Simulation summary

Task: estimate the r2SCAN result for MoLaO4Br in Pc, #7.
Answer: electrons per atom (filled shells, La 5d) 1.1, band centre from the valence band top (filled shells, La 5d) -3.43 eV, electrons per atom (filled shells, La 4f) 0.2, band centre from the valence band top (filled shells, La 4f) -2.59 eV, electrons per atom (filled shells, Mo 4d) 3.4 and band centre from the valence band top (filled shells, Mo 4d) -5.15 eV

Task: estimate the r2SCAN+rVV10 result for C2H12FeN10O6 in P-1, #2.
Answer: electrons per atom (filled shells, N 2p) 3.0, band centre from the Fermi level (filled shells, N 2p) -5.43 eV, electrons per atom (filled shells, H 1s) 0.4 and band centre from the Fermi level (filled shells, H 1s) -8.98 eV

Q: What does r2SCAN give for LaSc3Cu8 in P3m1?
A: The electrons per atom (filled shells, Cu 3d) is 9.7 and the band centre from the Fermi level (filled shells, Cu 3d) is -3.21 eV.

Q: What does r2SCAN give for Ni4Co15Fe in P4/mmm, #123?
A: The electrons per atom (filled shells, Fe 3d) is 6.7, the band centre from the Fermi level (filled shells, Fe 3d) is -3.01 eV, the electrons per atom (filled shells, Co 3d) is 7.7, the band centre from the Fermi level (filled shells, Co 3d) is -2.99 eV, the electrons per atom (filled shells, Ni 3d) is 8.8 and the band centre from the Fermi level (filled shells, Ni 3d) is -2.38 eV.

Q: What does r2SCAN give for La2YZrP4 in P2/m?
A: The electrons per atom (filled shells, La 5d) is 2.1, the electrons per atom (filled shells, La 4f) is 0.2, the band centre from the Fermi level (filled shells, La 4f) is -2.08 eV, the electrons per atom (filled shells, Y 4d) is 2.0, the electrons per atom (filled shells, Zr 4d) is 2.7 and the electrons per atom (filled shells, P 3p) is 3.9.

Q: What does r2SCAN give for AuFeSb4 in P21/c, #14?
A: The electrons per atom (filled shells, Fe 3d) is 6.8, the band centre from the Fermi level (filled shells, Fe 3d) is -2.28 eV, the electrons per atom (filled shells, Au 5d) is 9.5, the band centre from the Fermi level (filled shells, Au 5d) is -5.31 eV, the electrons per atom (filled shells, Sb 5s) is 1.8 and the band centre from the Fermi level (filled shells, Sb 5s) is -9.29 eV.

Task: estimate the r2SCAN result for Na3AlB4O9 in P21/m.
Answer: electrons per atom (filled shells, Al 3p) 0.7, band centre from the valence band top (filled shells, Al 3p) -3.69 eV, electrons per atom (filled shells, B 2p) 1.1, band centre from the valence band top (filled shells, B 2p) -4.88 eV, electrons per atom (filled shells, O 2p) 5.0 and band centre from the valence band top (filled shells, O 2p) -2.78 eV

Task: estimate the r2SCAN result for In5Zn2Sc4 in P2/m, #10.
Answer: electrons per atom (filled shells, Sc 3d) 2.0, band centre from the Fermi level (filled shells, Sc 3d) -1.56 eV, electrons per atom (filled shells, Zn 3d) 9.9, band centre from the Fermi level (filled shells, Zn 3d) -7.48 eV, electrons per atom (filled shells, In 5s) 1.2 and band centre from the Fermi level (filled shells, In 5s) -5.72 eV